DFT results

S2ScY (Fd-3m) was studied in PBEsol, where its volume equals 18.7 Å³/atom.